First-principles data

orthorhombic intermetallic VNiPd [Pmmn, #59]
functional: DFT (r2SCAN)
V 3d PDOS at E_F (states/eV/V atom): 1.07
Ni 3d PDOS at E_F (states/eV/Ni atom): 0.44
Pd 4d PDOS at E_F (states/eV/Pd atom): 0.25

La2CoInSn [P4/mmm]
functional: DFT (r2SCAN)
lanthanum 5d occupation number per atom: 2.2
occupied La 5d band center relative to the Fermi level: -2.25 eV
lanthanum 4f occupation number per atom: 0.2
occupied La 4f band center relative to the Fermi level: -1.39 eV
cobalt 3d occupation number per atom: 8.0
occupied Co 3d band center relative to the Fermi level: -1.98 eV